* FeNi3 (Cmmm): PW91 net spin moment 1.20 μB per atom [experiment: Fe0.25Ni0.75 (Pm-3m): saturation moment per atom 1.22 μB (single crystal, 300 K, atomically ordered, volume magnetization)]
* GeO2Pb (Cm), P = 4 GPa: rev-vdW-DF2 longest Ge–neighbour distance in the first coordination sphere 1.978 Å, ΔV/V -10.14 %
* Fe2GaO4 (Imma), +0.5% (100) biaxial strain: PBEsol unit-cell edge length a 5.691 Å, b 5.997 Å, lattice constant c 8.466 Å, crystal density 5.642 g/cc, mean nearest-neighbor separation 1.941 Å, shortest O nearest-neighbour distance 1.885 Å
* HfTi3Si4 (Pm), +2.4% uniaxial strain along [001]: PBE density of states within about 0.2 eV of the Fermi energy 0.303 states/eV per atom
* HfN4Sc3 (Pm-3m), -1.5% axial strain in the [001] direction: PBE (remark: without LO-TO splitting) maximum zone-center phonon frequency (no LO-TO splitting) 547 cm-1
* Al2C4Mo3Ti3 (P3m1), P = 7.5 GPa: r2SCAN density of states within about 0.4 eV of the Fermi energy 0.388 states/eV per atom
* Zn4S3Te (Cm), -3% biaxial strain in the (001) plane: r2SCAN conduction-band effective mass 0.20 m₀
* MoSe8Zr (P422): LDA (remark: doubtful: it includes the strain energy of another functional's geometry) formation enthalpy -0.57 eV/atom